Si adatom on Mo(110) already carrying 12.5 C atoms/nm², A = 1.12 nm² / RPBE//rev-vdW-DF2 (remark: the same calculation in rev-vdW-DF2 missed its lab check on clean surfaces; the surface itself rearranges; the layer rearranges into a lower form than its reference; the layer has a lower arrangement that the search missed; may include a further rebuilding of the surface) / formation energy with SiH4(g) and H2(g) as reference states: -1.51 eV / ΔE_ads relative to the clean surface (positive = weaker adsorption): -0.62 eV
Al(CH3)2Cl adsorbed on the Al-terminated θ-CuAl2(001) surface / rev-vdW-DF2 / shortest Al-Al bond length at the adsorbate/surface interface: 2.82 Å / shortest adsorbate-to-substrate Cl–Al bond distance: 2.39 Å / intramolecular Al–C bond length of the adsorbed species: 1.98 Å / intramolecular Al–Cl bond length of the adsorbed species: 2.33 Å
O-transfer step from adsorbed CHCHO to the Ru(10-15) surface, CHCHO* → C2H2* + O* / rev-vdW-DF2 / length of the breaking C-O bond in the transition state: 1.82 Å / transition-state imaginary-mode wavenumber with immobile slab atoms, sign dropped: 480 cm-1 / net Bader charge of the adsorbate at the transition state: -1.09 e / ZPVE correction to the forward barrier height: -0.07 eV
free-standing rs-MgO(110) (bulk space group Fm-3m, thickness of 10 cation layers), 2×2 cell, with 1 × (O replaced by 2 Cl) on each face per 50 Å² cell / r2SCAN+rVV10 (remark: not checked against measurements) / surface stress σs parallel to the 5.92 Å side of the cell (+ tensile, − compressive): -2.40 N/m / in-plane surface stress normal to the 5.92 Å lattice vector (positive = tensile): 0.13 N/m / magnitude of the surface shear stress along the 5.92 Å cell edge: 0.03 N/m
gaseous SF5Cl, name: chloropentafluorosulfur / ωB97M-V without VV10//ωB97X-D3(BJ) (remark: not checked against measurements) / orientationally averaged static electronic polarizability: 6.57 Å³
α-cristobalite SiO2(101) surface with 2.4 OSi(CH3)3 and 2.4 OH groups per nm², surface C atom (bonded to 3 H, and to Cl of the adsorbate; 0.4 Å below the adsorbate-free surface's top heavy atom) beside reacted ClF3 (split into CH3Cl (with CH3 from the slab, with no bond to the surface), CH3F (with CH3 from the slab, with no bond to the surface) and 2 × F (on Si)), areal coverage of 0.61 per square nanometer / HSE06 ΔSCF on r2SCAN+rVV10 geometries (remark: its lab check passed, but had no case like this; one of several forms of this termination; other products may be lower) / C 1s binding energy (referenced to the vacuum level of the adsorbate-free surface, calibrated to one measured line): 290.91 eV
NCO⁻ formation from gaseous HfCl3(NCO) by electron-induced ion-pair dissociation, leaving HfCl3⁺ / PBE0-D3(BJ)//ωB97X-D3(BJ) (remark: not checked against measurements) / thermodynamic energy threshold E_thr at 0 K: 9.74 eV
ZrCl4 adsorbed on Ge(100)-(2×1), with one OH and one H on each dimer, and every OH on the same side of the row, coverage 0.78 per nm², intact / rev-vdW-DF2//r2SCAN+rVV10 (remark: not checked against measurements; at best metastable, as a reacted form is lower in r2SCAN+rVV10) / ΔE_ads (negative means binding): -1.40 eV
the reaction Al(N(CH3)2)2F* → Al(N(CH3)2)2* + F* on Al-terminated Al3Ta(110) / RPBE//rev-vdW-DF2 (remark: this method puts whole depositions too far uphill) / ΔrE for separately adsorbed species: 0.64 eV
wurtzite GaN alloyed with Zn and Ti at 8.33% and 8.33% of the cation sites, respectively, (0001) film, equibiaxial strain 0%, one SQS realization (Ga40Zn4Ti4N48), single polarization domain / r2SCAN+rVV10 / clamped-ion piezoelectric coefficient e33: -0.96 C/m2 / internal-strain term of e33: 1.86 C/m2 / clamped-ion elastic constant C33: 440 GPa
ZrCp(NMe2)3 adsorbed on Si(111), with one H on each top Si atom, adsorbed without dissociation, 0.87/nm² / RPBE-D3//r2SCAN+rVV10 (remark: not checked against measurements) / ΔE_ads (negative means binding): -0.60 eV
BuSH adsorbed on bare TiN(100), adsorbed without dissociation, 0.86/nm² / r2SCAN+rVV10 / deformation energy of the surface: 0.06 eV / adsorbate strain energy (distortion/interaction analysis): 0.05 eV / interaction term of the adsorption energy, with adsorbate and surface in their deformed geometries: -1.16 eV / nonlocal correlation contribution to the adsorption energy (dispersion): -0.48 eV
bare Pt(111), tricarbonyl(trimethylenemethane)ruthenium adsorbed, 1.07 nm² cell / rev-vdW-DF2//r2SCAN+rVV10 (remark: this method missed its lab check on desorption; its electronic state is in doubt; the adsorbed molecule has a nearly broken bond) / molecular ΔE_ads (negative for binding): -3.30 eV
Te segregated to a substitutional site at the Σ5 (210)[001] STGB in fcc Cu, one Te atom per 0.14 nm² of GB area, tension normal to the GB at 0 K, lateral lattice parameters fixed, 30-site bicrystal, minimum width 3.6 Å, GB spacing 12 Å / r2SCAN meta-GGA (remark: not checked against measurements) / last normal stress before it first gives way: 6.8 GPa
amorphous Si3N4 with 4.3 NH2 and 4.3 NH per nm², Hf atom (in HfI3; bonded to 3 I, and to 3 N of the surface) of reacted HfI4 (split into HfI3 (on N) and I (on Si)), coverage 0.86 per nm² / r2SCAN+rVV10 (remark: one small patch, and a learned potential made the glass; the surface is metastable, as it has a lower form; other products may be lower) / minimum bond distance r_min(Hf–I): 2.81 Å / length of the longest hafnium–iodine bond: 2.92 Å / smallest r(Hf–N) to a substrate atom: 2.06 Å / Hf-N bond length to surface (max): 2.47 Å / height z (z = 0 at the top heavy atom of the adsorbate-free surface): 0.5 Å
amorphous In-Ga-Zn oxide (In:Ga:Zn = 1:3:2), O atom (bonded to 1 In and 3 Zn; 3.32 Å from the defect) at interstitial H (charge -1; as a hydroxyl; nearest metals Ga at 2.4 Å, Ga at 2.5 Å, Zn at 2.6 Å, Zn at 2.7 Å and In at 2.8 Å) / LAK on r2SCAN geometries (remark: such values missed their lab check; a learned potential made the glass; metals trap two of the electrons, and in HSE06 such forms are almost never as stable as charge +1) / C_Q (e²qQ/h) of ¹⁷O: 2.65 MHz